Relaxed structures from a DFT study of the reaction OH* + HCOOH → O2CH* + H2O (surface group's replacement) on hydroxylated β-Ga2O3(010), with 5.8 terminal OH and 5.8 bridging OH per nm²

They can include metastable forms and reference structures, such as a clean host or a free molecule. Learned potentials proposed many of the starting structures, and made any amorphous part.

A slab (CGa48H34O90), relaxed in r2SCAN+rVV10 with the first 64 atoms held:
173
Lattice="11.595 0 0 -2.9132 11.8541 0 0 0 27.5" pbc="T T F"
H 0.086 2.013 6
H 5.876 2.017 6.003
H 3.481 5.823 6.08
H 9.279 5.826 6.08
H 0.776 6.104 6.14
H 6.575 6.106 6.142
H 3.143 9.469 6.338
H 8.938 9.467 6.337
O 2.661 6.245 6.365
O 8.458 6.245 6.366
O -0.102 5.953 6.536
O 5.697 5.956 6.537
O 2.764 10.25 6.752
O 8.56 10.249 6.751
O -0.211 1.915 6.909
O 5.583 1.913 6.912
H -0.789 7.461 7.334
H 5.008 7.463 7.335
H 4.661 0.448 7.402
H 10.461 0.448 7.402
H -1.98 11.414 7.382
H 3.818 11.414 7.382
H 4.384 3.201 7.571
H 10.173 3.206 7.567
Ga 0.117 4.928 8.009
Ga 5.914 4.929 8.009
Ga 2.827 6.977 7.999
Ga 8.624 6.977 8
O 1.466 0.061 8.066
O 7.263 0.061 8.067
O -1.32 7.886 8.054
O 4.477 7.888 8.054
O 1.3 11.826 8.139
O 7.098 11.827 8.137
O 1.547 3.789 8.156
O 7.344 3.789 8.156
O 4.306 3.982 8.152
O 10.102 3.982 8.155
O 1.374 8.075 8.207
O 7.172 8.075 8.207
Ga 1.709 9.922 8.244
Ga 7.506 9.922 8.243
Ga 1.116 1.959 8.26
Ga 6.912 1.959 8.261
Ga 2.921 4.041 9.534
Ga 8.717 4.042 9.535
Ga 4.236 1.048 9.645
Ga 10.034 1.049 9.644
O 2.686 2.036 9.598
O 8.483 2.036 9.598
O 0.06 5.902 9.586
O 5.857 5.903 9.587
O 2.857 5.961 9.554
O 8.654 5.961 9.555
Ga -0.029 7.827 9.558
Ga 5.768 7.827 9.558
O 0.17 9.835 9.603
O 5.967 9.835 9.604
Ga -1.381 10.825 9.586
Ga 4.416 10.825 9.586
O 2.834 9.941 9.747
O 8.632 9.941 9.747
O 0.026 1.931 9.768
O 5.823 1.93 9.769
O 4.153 3.979 11.049
O 9.945 3.98 11.048
O 4.51 7.881 11.049
O 1.543 3.849 11.126
O 7.335 3.855 11.133
Ga -0.036 4.837 11.066
Ga 5.759 4.848 11.079
Ga 2.898 7.011 11.063
Ga 8.701 7.004 11.076
O -1.285 7.875 11.055
O 1.329 8.012 11.139
O 7.131 8.013 11.141
O 4.275 0.042 11.183
O 10.072 0.047 11.187
Ga 1.331 1.868 11.215
Ga 7.123 1.872 11.219
Ga 1.548 9.984 11.213
Ga 7.348 9.991 11.211
O -1.404 11.812 11.157
O 4.396 11.815 11.156
O 2.775 2.058 12.65
Ga 2.978 4.043 12.555
Ga 8.77 4.051 12.558
O 0.057 5.889 12.571
O 5.844 5.91 12.586
O 2.834 5.963 12.578
O 8.616 5.967 12.599
Ga -0.127 7.809 12.601
Ga 5.682 7.824 12.574
O 0.092 9.797 12.646
O 5.892 9.798 12.645
Ga 4.349 1.061 12.722
Ga 10.141 1.077 12.722
O 0.164 1.929 12.729
O 5.958 1.931 12.736
O 8.562 2.068 12.654
O 2.711 9.933 12.744
O 8.512 9.927 12.746
Ga -1.473 10.808 12.71
Ga 4.319 10.812 12.71
O 4.274 4.032 14.011
O 10.065 3.993 14.001
Ga 0.064 4.87 14.08
Ga 5.864 4.916 14.118
Ga 2.812 6.975 14.105
O -1.362 7.815 14.083
O 4.4 7.855 14.064
O 4.255 0.03 14.239
O 10.072 0.045 14.242
Ga 1.396 1.886 14.243
Ga 7.19 1.904 14.249
O 1.621 3.882 14.15
O 7.406 3.916 14.176
Ga 8.636 6.959 14.152
O 1.256 7.938 14.154
O 7.063 7.938 14.186
Ga 1.43 9.95 14.226
Ga 7.257 9.971 14.225
O -1.451 11.826 14.256
O 4.364 11.841 14.25
Ga 3.181 3.963 15.503
Ga 8.977 3.995 15.514
Ga 5.543 7.868 15.544
O 5.859 9.732 15.543
O 0.01 1.975 15.635
O 5.802 1.966 15.637
O 2.764 2.139 15.629
O 8.556 2.162 15.631
O 0.072 5.867 15.634
O 2.871 5.874 15.625
O 0.033 9.705 15.573
O 8.613 5.872 15.68
O 5.818 5.967 15.657
Ga -0.219 7.822 15.658
O 2.741 9.936 15.715
Ga 4.202 1.01 15.807
Ga 9.995 1.037 15.805
O 8.53 9.912 15.77
Ga -1.401 10.801 15.803
Ga 4.399 10.808 15.79
H -0.034 2.74 16.235
H 5.738 2.744 16.221
H -0.423 5.364 16.33
H 2.276 6.262 16.294
H 5.317 5.492 16.363
H 9.164 6.407 16.35
H 2.216 10.383 16.425
H 7.995 10.387 16.458
O 4.472 4.024 16.882
O 10.282 4.02 16.892
O -1.535 7.557 16.979
O 1.393 7.65 16.997
H 9.468 8.314 17.049
O 10.226 0.002 17.271
O 4.861 7.925 17.313
O 1.516 11.838 17.28
O -1.222 11.547 17.434
O 4.587 11.494 17.445
H 0.876 0.119 17.725
H 5.302 8.68 17.725
H 0.632 11.695 17.665
H 6.434 11.704 17.664
H 6.676 0.023 17.77
H 4.162 3.91 17.784
H 9.956 4.039 17.795
H 3.611 8.111 17.914
C 1.636 8.357 17.989
O 2.787 8.478 18.519
H 0.833 8.926 18.471

A slab (CGa48H34O90), relaxed in r2SCAN+rVV10 with the first 64 atoms held:
173
Lattice="11.595 0 0 -2.9132 11.8541 0 0 0 27.5" pbc="T T F"
H 0.086 2.013 6
H 5.876 2.017 6.003
H 3.481 5.823 6.08
H 9.279 5.826 6.08
H 0.776 6.104 6.14
H 6.575 6.106 6.142
H 3.143 9.469 6.338
H 8.938 9.467 6.337
O 2.661 6.245 6.365
O 8.458 6.245 6.366
O -0.102 5.953 6.536
O 5.697 5.956 6.537
O 2.764 10.25 6.752
O 8.56 10.249 6.751
O -0.211 1.915 6.909
O 5.583 1.913 6.912
H -0.789 7.461 7.334
H 5.008 7.463 7.335
H 4.661 0.448 7.402
H 10.461 0.448 7.402
H -1.98 11.414 7.382
H 3.818 11.414 7.382
H 4.384 3.201 7.571
H 10.173 3.206 7.567
Ga 0.117 4.928 8.009
Ga 5.914 4.929 8.009
Ga 2.827 6.977 7.999
Ga 8.624 6.977 8
O 1.466 0.061 8.066
O 7.263 0.061 8.067
O -1.32 7.886 8.054
O 4.477 7.888 8.054
O 1.3 11.826 8.139
O 7.098 11.827 8.137
O 1.547 3.789 8.156
O 7.344 3.789 8.156
O 4.306 3.982 8.152
O 10.102 3.982 8.155
O 1.374 8.075 8.207
O 7.172 8.075 8.207
Ga 1.709 9.922 8.244
Ga 7.506 9.922 8.243
Ga 1.116 1.959 8.26
Ga 6.912 1.959 8.261
Ga 2.921 4.041 9.534
Ga 8.717 4.042 9.535
Ga 4.236 1.048 9.645
Ga 10.034 1.049 9.644
O 2.686 2.036 9.598
O 8.483 2.036 9.598
O 0.06 5.902 9.586
O 5.857 5.903 9.587
O 2.857 5.961 9.554
O 8.654 5.961 9.555
Ga -0.029 7.827 9.558
Ga 5.768 7.827 9.558
O 0.17 9.835 9.603
O 5.967 9.835 9.604
Ga -1.381 10.825 9.586
Ga 4.416 10.825 9.586
O 2.834 9.941 9.747
O 8.632 9.941 9.747
O 0.026 1.931 9.768
O 5.823 1.93 9.769
O 4.153 3.98 11.044
O 9.945 3.98 11.049
O 4.509 7.878 11.046
O 1.544 3.85 11.127
O 7.339 3.852 11.134
Ga -0.036 4.838 11.069
Ga 5.762 4.842 11.073
Ga 2.895 7.009 11.065
Ga 8.702 7.001 11.078
O -1.286 7.876 11.055
O 1.327 8.011 11.137
O 7.131 8.012 11.141
O 4.271 0.049 11.19
O 10.073 0.048 11.187
Ga 1.333 1.869 11.215
Ga 7.126 1.869 11.217
Ga 1.544 9.988 11.206
Ga 7.346 9.991 11.211
O -1.407 11.814 11.155
O 4.402 11.814 11.157
Ga 2.981 4.047 12.551
Ga 8.777 4.053 12.563
O 0.052 5.889 12.574
O 5.855 5.903 12.578
O 2.829 5.967 12.586
O 8.622 5.97 12.605
Ga -0.13 7.808 12.601
Ga 5.686 7.816 12.564
O 0.088 9.8 12.639
Ga 4.349 1.065 12.737
Ga 10.147 1.078 12.722
O 0.167 1.936 12.731
O 5.966 1.92 12.734
O 2.774 2.06 12.651
O 8.567 2.067 12.659
O 5.891 9.794 12.65
O 2.704 9.936 12.727
O 8.508 9.929 12.745
Ga -1.478 10.809 12.707
Ga 4.316 10.806 12.709
O 4.294 3.997 13.986
O 10.077 4 14.009
O 4.425 7.818 14.049
Ga 0.072 4.888 14.096
Ga 5.866 4.905 14.105
Ga 2.809 6.996 14.108
O -1.363 7.822 14.09
O 1.24 7.93 14.146
O 10.065 0.046 14.24
Ga 1.399 1.887 14.245
Ga 7.197 1.899 14.244
O 1.63 3.897 14.161
O 7.418 3.919 14.175
Ga 8.642 6.961 14.161
O 7.071 7.941 14.188
Ga 1.414 9.965 14.207
Ga 7.259 9.974 14.229
O -1.451 11.83 14.249
O 4.273 0.034 14.263
O 4.353 11.828 14.261
Ga 3.198 3.936 15.481
Ga 8.982 3.995 15.515
Ga 5.566 7.878 15.531
O 0.012 1.962 15.644
O 5.8 1.982 15.607
O 2.773 2.128 15.618
O 8.552 2.161 15.636
O 0.079 5.893 15.648
O 2.846 5.852 15.61
O 5.829 5.961 15.648
O 0.033 9.724 15.552
O 5.866 9.732 15.565
O 2.822 9.788 15.55
O 8.619 5.876 15.692
Ga -0.207 7.846 15.654
Ga 4.216 0.995 15.847
Ga 9.99 1.032 15.806
O 8.535 9.919 15.761
Ga -1.4 10.815 15.805
Ga 4.378 10.794 15.792
H -0.042 2.737 16.231
H 5.823 2.709 16.247
H -0.423 5.394 16.337
H 3.404 6.2 16.315
H 5.436 5.458 16.397
H 9.173 6.402 16.363
H 2.43 9.439 16.365
H 7.994 10.353 16.464
O 10.285 4.019 16.895
O 4.426 4.108 16.907
O -1.464 7.506 17.013
O 1.44 7.93 17.039
O 4.704 7.853 17.225
O 10.164 0.008 17.282
H -1.965 8.283 17.281
O 4.481 0.206 17.431
O -1.223 11.564 17.43
O 4.447 11.367 17.493
H 4.858 8.713 17.638
H 0.884 0.159 17.706
H 6.372 11.702 17.67
H 4.143 3.787 17.767
H 9.955 3.964 17.795
H 3.578 11.71 17.758
H 0.702 11.792 17.781
C 1.608 7.166 17.99
H 3.552 7.345 17.987
H 0.763 6.645 18.455
O 2.755 6.904 18.519

A slab (CGa48H34O90), relaxed in r2SCAN+rVV10 with the first 64 atoms held:
173
Lattice="11.595 0 0 -2.9132 11.8541 0 0 0 27.5" pbc="T T F"
H 0.086 2.013 6
H 5.876 2.017 6.003
H 3.481 5.823 6.08
H 9.279 5.826 6.08
H 0.776 6.104 6.14
H 6.575 6.106 6.142
H 3.143 9.469 6.338
H 8.938 9.467 6.337
O 2.661 6.245 6.365
O 8.458 6.245 6.366
O -0.102 5.953 6.536
O 5.697 5.956 6.537
O 2.764 10.25 6.752
O 8.56 10.249 6.751
O -0.211 1.915 6.909
O 5.583 1.913 6.912
H -0.789 7.461 7.334
H 5.008 7.463 7.335
H 4.661 0.448 7.402
H 10.461 0.448 7.402
H -1.98 11.414 7.382
H 3.818 11.414 7.382
H 4.384 3.201 7.571
H 10.173 3.206 7.567
Ga 0.117 4.928 8.009
Ga 5.914 4.929 8.009
Ga 2.827 6.977 7.999
Ga 8.624 6.977 8
O 1.466 0.061 8.066
O 7.263 0.061 8.067
O -1.32 7.886 8.054
O 4.477 7.888 8.054
O 1.3 11.826 8.139
O 7.098 11.827 8.137
O 1.547 3.789 8.156
O 7.344 3.789 8.156
O 4.306 3.982 8.152
O 10.102 3.982 8.155
O 1.374 8.075 8.207
O 7.172 8.075 8.207
Ga 1.709 9.922 8.244
Ga 7.506 9.922 8.243
Ga 1.116 1.959 8.26
Ga 6.912 1.959 8.261
Ga 2.921 4.041 9.534
Ga 8.717 4.042 9.535
Ga 4.236 1.048 9.645
Ga 10.034 1.049 9.644
O 2.686 2.036 9.598
O 8.483 2.036 9.598
O 0.06 5.902 9.586
O 5.857 5.903 9.587
O 2.857 5.961 9.554
O 8.654 5.961 9.555
Ga -0.029 7.827 9.558
Ga 5.768 7.827 9.558
O 0.17 9.835 9.603
O 5.967 9.835 9.604
Ga -1.381 10.825 9.586
Ga 4.416 10.825 9.586
O 2.834 9.941 9.747
O 8.632 9.941 9.747
O 0.026 1.931 9.768
O 5.823 1.93 9.769
O 9.948 3.981 11.048
O -1.292 7.886 11.04
O 4.508 7.877 11.043
O 7.34 3.849 11.132
O 1.541 3.851 11.132
O 4.149 3.982 11.051
Ga -0.035 4.842 11.072
Ga 5.763 4.841 11.075
Ga 2.898 7.006 11.067
Ga 8.699 7.004 11.073
O 1.331 8.019 11.14
O 7.128 8.008 11.139
O 4.276 0.048 11.189
O 10.073 0.044 11.186
Ga 1.33 1.873 11.217
Ga 7.128 1.869 11.216
Ga 1.547 9.994 11.214
Ga 7.346 9.987 11.212
O -1.403 11.816 11.154
O 4.394 11.812 11.156
O 8.576 2.055 12.65
Ga 2.982 4.05 12.568
Ga 8.782 4.047 12.563
O 0.043 5.912 12.571
O 5.848 5.886 12.589
O 2.812 5.967 12.585
O 8.621 5.965 12.593
Ga -0.129 7.829 12.568
Ga 5.678 7.803 12.569
O 5.894 9.788 12.646
Ga 4.35 1.068 12.729
Ga 10.153 1.057 12.731
O 0.171 1.922 12.738
O 5.966 1.93 12.741
O 2.775 2.063 12.651
O 0.091 9.812 12.652
O 8.506 9.932 12.744
Ga -1.484 10.816 12.708
Ga 4.326 10.797 12.702
O 2.703 9.946 12.753
O 4.274 4.008 14.019
O 10.084 4.006 14.006
O 4.388 7.849 14.019
O -1.414 7.858 14.026
Ga 0.07 4.899 14.09
Ga 5.875 4.863 14.112
Ga 2.795 6.977 14.119
Ga 8.604 6.954 14.142
O 10.07 0.02 14.249
Ga 1.412 1.906 14.248
Ga 7.228 1.888 14.23
O 1.628 3.925 14.162
O 7.449 3.907 14.159
O 7.043 7.93 14.172
O 1.242 7.965 14.163
Ga 7.243 9.945 14.235
Ga 1.445 9.978 14.239
O 4.377 11.82 14.24
O 4.274 0.055 14.27
O -1.434 11.832 14.257
Ga 3.182 4.025 15.535
Ga 8.994 3.98 15.521
Ga 5.498 7.83 15.536
Ga -0.294 7.859 15.535
O 0.028 1.98 15.634
O 5.855 2.013 15.626
O 8.589 2.137 15.619
O 2.776 2.182 15.604
O 5.878 5.919 15.636
O 0.088 5.955 15.614
O 0.064 9.711 15.601
O 5.841 9.68 15.589
O 2.819 5.933 15.659
O 8.65 5.883 15.678
O 8.549 9.883 15.735
Ga 10.032 1.015 15.815
Ga 4.238 1.108 15.795
O 2.765 9.929 15.755
Ga -1.403 10.799 15.793
Ga 4.426 10.829 15.799
H -0.049 2.764 16.21
H -0.367 5.478 16.346
H 3.357 6.432 16.34
H 5.396 5.436 16.353
H 9.173 6.384 16.366
H 6.219 2.275 16.501
H 2.237 10.262 16.506
H 8.026 10.323 16.452
O 10.309 4.032 16.875
O 4.337 4.115 16.996
O -1.346 7.537 17.027
O 4.439 7.522 17.031
O 7.397 11.838 17.273
O 4.318 0.197 17.375
H -1.724 8.319 17.438
H 4.075 8.311 17.442
O -1.224 11.519 17.435
O 4.67 11.58 17.413
H 7.242 0.623 17.533
H 6.512 11.632 17.634
H 0.469 11.85 17.621
H 0.88 0.106 17.725
H 9.989 3.933 17.776
H 3.923 4.454 17.795
O 6.823 2.443 18.125
H 4.835 1.059 18.498
C 6.1 2.423 19.116
O 5.067 1.668 19.31
H 6.298 3.082 19.972

A slab (CGa48H34O90), relaxed in r2SCAN+rVV10 with the first 64 atoms held:
173
Lattice="11.595 0 0 -2.9132 11.8541 0 0 0 27.5" pbc="T T F"
H 0.086 2.013 6
H 5.876 2.017 6.003
H 3.481 5.823 6.08
H 9.279 5.826 6.08
H 0.776 6.104 6.14
H 6.575 6.106 6.142
H 3.143 9.469 6.338
H 8.938 9.467 6.337
O 2.661 6.245 6.366
O 8.458 6.245 6.366
O -0.102 5.953 6.536
O 5.697 5.956 6.538
O 2.764 10.25 6.752
O 8.56 10.249 6.75
O -0.211 1.915 6.909
O 5.583 1.913 6.912
H -0.789 7.461 7.334
H 5.008 7.463 7.335
H 4.661 0.448 7.402
H 10.461 0.448 7.402
H -1.98 11.414 7.382
H 3.818 11.414 7.382
H 4.384 3.201 7.571
H 10.173 3.206 7.567
Ga 0.117 4.928 8.009
Ga 5.914 4.929 8.009
Ga 2.827 6.977 7.999
Ga 8.624 6.977 8
O 1.466 0.061 8.066
O 7.262 0.062 8.067
O -1.32 7.886 8.054
O 4.476 7.888 8.054
O 1.3 11.826 8.138
O 7.098 11.827 8.137
O 1.547 3.789 8.156
O 7.344 3.789 8.156
O 4.306 3.982 8.152
O 10.102 3.982 8.155
O 1.374 8.075 8.206
O 7.172 8.075 8.206
Ga 1.709 9.922 8.244
Ga 7.506 9.922 8.244
Ga 1.116 1.959 8.26
Ga 6.912 1.959 8.261
Ga 2.921 4.041 9.534
Ga 8.717 4.042 9.535
Ga 4.236 1.048 9.644
Ga 10.034 1.049 9.644
O 2.686 2.036 9.598
O 8.483 2.036 9.598
O 0.06 5.902 9.586
O 5.857 5.903 9.587
O 2.857 5.961 9.554
O 8.654 5.961 9.554
Ga -0.03 7.827 9.558
Ga 5.768 7.827 9.558
O 0.17 9.834 9.603
O 5.967 9.835 9.604
Ga -1.381 10.825 9.586
Ga 4.416 10.825 9.586
O 2.834 9.941 9.747
O 8.632 9.941 9.747
O 0.026 1.931 9.768
O 5.823 1.93 9.769
O -1.292 7.88 11.041
O 4.509 7.878 11.043
O 1.547 3.849 11.134
O 7.334 3.855 11.134
O 4.149 3.984 11.066
O 9.943 3.984 11.052
Ga -0.031 4.833 11.068
Ga 5.757 4.851 11.083
Ga 2.901 6.996 11.075
Ga 8.696 7.004 11.07
O 1.33 8.002 11.133
O 7.127 8.014 11.141
O 4.389 11.823 11.15
O 4.284 0.041 11.183
O 10.069 0.053 11.19
Ga 1.334 1.874 11.215
Ga 7.123 1.878 11.217
Ga 1.548 9.982 11.205
Ga 7.346 9.996 11.211
O -1.396 11.814 11.152
O 2.783 2.05 12.64
O 8.567 2.067 12.649
Ga 2.996 4.042 12.602
Ga 8.769 4.059 12.564
O 0.04 5.886 12.577
O 5.829 5.897 12.6
O 2.825 5.964 12.599
O 8.601 5.973 12.595
Ga -0.121 7.8 12.563
Ga 5.678 7.822 12.569
O 0.099 9.788 12.635
O 5.897 9.813 12.645
Ga 4.354 1.055 12.724
Ga 10.152 1.075 12.73
O 0.18 1.92 12.74
O 2.718 9.913 12.727
O 8.505 9.945 12.742
Ga -1.469 10.796 12.696
Ga 4.318 10.803 12.689
O 5.955 1.948 12.753
O 10.055 4.002 14.013
O -1.408 7.854 14.018
O 4.397 7.89 14.021
O 4.23 4.012 14.105
Ga 0.061 4.858 14.091
Ga 5.821 4.875 14.124
Ga 2.825 6.973 14.134
Ga 8.594 6.981 14.133
Ga 1.451 1.862 14.231
Ga 7.224 1.911 14.224
O 1.625 3.896 14.155
O 7.403 3.916 14.18
O 1.25 7.935 14.151
O 7.045 7.981 14.165
Ga 1.451 9.928 14.21
Ga 7.249 9.993 14.23
O -1.409 11.799 14.245
O 4.371 11.834 14.223
O 1.405 11.85 14.228
O 10.088 0.066 14.268
O 2.868 2.094 15.541
Ga 8.971 4.013 15.534
Ga -0.286 7.835 15.527
Ga 5.521 7.886 15.525
O 0.076 1.998 15.624
O 8.578 2.157 15.604
Ga 3.012 4.006 15.626
O 0.103 5.937 15.594
O 5.925 5.987 15.612
O 0.062 9.685 15.582
O 5.85 9.74 15.609
O 8.641 5.925 15.668
O 2.922 5.954 15.675
O 2.764 9.858 15.731
O 8.544 9.901 15.738
Ga 4.258 0.971 15.794
Ga 10.052 1.094 15.823
O 5.903 1.945 15.796
Ga -1.387 10.789 15.799
Ga 4.385 10.817 15.765
H 0.293 2.639 16.323
H 9.189 6.414 16.347
H -0.276 5.447 16.357
H 5.492 5.572 16.379
H 3.423 6.465 16.37
H 2.205 10.257 16.44
H 6.486 1.495 16.457
H 8.014 10.307 16.46
H 5.158 3.297 16.734
O 4.544 4.031 16.957
O 10.163 4.041 16.964
O -1.323 7.518 17.031
O 1.658 3.932 17.09
O 4.519 7.548 17.051
O 7.275 -0.001 17.263
O 10.238 0.046 17.286
O 1.526 11.798 17.277
O -1.231 11.527 17.432
H -1.676 8.303 17.461
H 4.137 8.315 17.483
H 0.851 0.06 17.734
H 0.643 11.674 17.673
H 3.528 11.722 17.74
H 6.466 11.787 17.718
H 9.788 4.323 17.802
H 4.021 3.841 17.867
C 1.909 3.717 18.321
O 3.031 3.657 18.852
H 1.022 3.58 18.958

A slab (CGa48H32O89), relaxed in r2SCAN+rVV10 with the first 64 atoms held:
170
Lattice="11.595 0 0 -2.9132 11.8541 0 0 0 27.5" pbc="T T F"
H 0.086 2.013 6
H 5.876 2.017 6.003
H 3.481 5.823 6.08
H 9.279 5.826 6.08
H 0.776 6.104 6.14
H 6.575 6.106 6.142
H 3.143 9.469 6.338
H 8.938 9.467 6.337
O 2.661 6.245 6.365
O 8.458 6.245 6.366
O -0.102 5.953 6.536
O 5.697 5.956 6.537
O 2.764 10.25 6.752
O 8.56 10.249 6.751
O -0.211 1.915 6.909
O 5.583 1.913 6.912
H -0.789 7.461 7.334
H 5.008 7.463 7.335
H 4.661 0.448 7.402
H 10.461 0.448 7.402
H -1.98 11.414 7.382
H 3.818 11.414 7.382
H 4.384 3.201 7.571
H 10.173 3.206 7.567
Ga 0.117 4.928 8.009
Ga 5.914 4.929 8.009
Ga 2.827 6.977 7.999
Ga 8.624 6.977 8
O 1.466 0.061 8.066
O 7.263 0.061 8.067
O -1.32 7.886 8.054
O 4.477 7.888 8.054
O 1.3 11.826 8.139
O 7.098 11.827 8.137
O 1.547 3.789 8.156
O 7.344 3.789 8.156
O 4.306 3.982 8.152
O 10.102 3.982 8.155
O 1.374 8.075 8.207
O 7.172 8.075 8.207
Ga 1.709 9.922 8.244
Ga 7.506 9.922 8.243
Ga 1.116 1.959 8.26
Ga 6.912 1.959 8.261
Ga 2.921 4.041 9.534
Ga 8.717 4.042 9.535
Ga 4.236 1.048 9.645
Ga 10.034 1.049 9.644
O 2.686 2.036 9.598
O 8.483 2.036 9.598
O 0.06 5.902 9.586
O 5.857 5.903 9.587
O 2.857 5.961 9.554
O 8.654 5.961 9.555
Ga -0.029 7.827 9.558
Ga 5.768 7.827 9.558
O 0.17 9.835 9.603
O 5.967 9.835 9.604
Ga -1.381 10.825 9.586
Ga 4.416 10.825 9.586
O 2.834 9.941 9.747
O 8.632 9.941 9.747
O 0.026 1.931 9.768
O 5.823 1.93 9.769
O 9.948 3.974 11.046
O -1.289 7.881 11.04
O 1.545 3.853 11.137
O 7.337 3.851 11.127
O 4.148 3.989 11.054
Ga -0.037 4.836 11.069
Ga 5.762 4.849 11.08
Ga 2.899 6.996 11.077
Ga 8.697 7.009 11.068
O 4.508 7.873 11.054
O 1.331 8.009 11.135
O 7.127 8.011 11.142
O 4.278 0.045 11.186
O 10.071 0.048 11.186
Ga 1.331 1.872 11.22
Ga 7.125 1.873 11.215
Ga 1.55 9.988 11.208
Ga 7.344 9.989 11.211
O -1.401 11.816 11.156
O 4.392 11.817 11.152
O 8.569 2.061 12.647
Ga 2.984 4.05 12.572
Ga 8.776 4.047 12.557
O 0.055 5.895 12.572
O 5.843 5.894 12.595
O 2.832 5.976 12.614
O 8.616 5.96 12.581
Ga -0.117 7.812 12.564
Ga 5.67 7.812 12.588
O 0.09 9.803 12.642
O 5.893 9.795 12.639
Ga 4.345 1.066 12.724
Ga 10.152 1.075 12.722
O 0.175 1.927 12.743
O 5.955 1.938 12.739
O 2.771 2.06 12.654
O 2.712 9.919 12.738
O 8.503 9.946 12.744
Ga -1.48 10.814 12.711
Ga 4.32 10.801 12.696
O 4.273 3.973 14.018
O 10.082 4.009 14.002
O -1.412 7.848 14.007
O 7.428 3.907 14.149
Ga 0.078 4.895 14.098
Ga 5.855 4.868 14.114
Ga 8.612 6.946 14.128
Ga 2.833 7.019 14.138
O 1.24 7.949 14.15
O 4.443 7.851 14.098
O 4.273 0.028 14.242
O 10.071 0.052 14.244
Ga 7.207 1.896 14.225
O 1.626 3.899 14.189
O 7.068 7.945 14.169
Ga 1.424 9.953 14.214
Ga 7.238 9.986 14.223
O 4.361 11.826 14.229
Ga 1.418 1.889 14.26
O -1.432 11.824 14.265
Ga 3.177 3.992 15.536
Ga 8.982 3.995 15.507
Ga -0.325 7.853 15.535
O 5.831 9.738 15.549
O 2.818 2.143 15.623
O 8.568 2.16 15.619
O 2.798 5.909 15.635
O 5.797 5.896 15.644
O 0.078 5.959 15.619
Ga 5.671 7.842 15.578
O 0.034 9.694 15.589
O 0.034 1.957 15.658
O 5.884 1.968 15.729
O 8.612 5.879 15.663
O 2.731 9.85 15.701
O 8.535 9.9 15.731
Ga 4.249 1.017 15.809
Ga 10.006 1.033 15.813
Ga -1.41 10.806 15.817
Ga 4.362 10.78 15.767
H -0.03 2.741 16.234
H 5.3 5.396 16.348
H -0.391 5.47 16.336
H 6.451 1.612 16.444
H 3.192 6.313 16.425
H 9.128 6.399 16.355
H 2.194 10.183 16.449
H 7.992 10.247 16.473
O 10.306 4.038 16.859
O -1.426 7.515 16.993
O 4.198 4.316 17.053
O 4.41 7.762 17.207
O 4.426 0.014 17.304
O 10.175 0.018 17.295
O 4.362 11.794 17.276
H -1.9 8.27 17.354
O -1.238 11.539 17.448
H 4.561 3.531 17.471
O 6.581 7.825 17.492
H 0.87 0.132 17.732
H 0.624 11.727 17.681
H 3.506 11.709 17.725
H 6.388 11.742 17.694
H 10.007 4.05 17.772
C 5.429 7.776 17.973
H 5.276 7.748 19.058
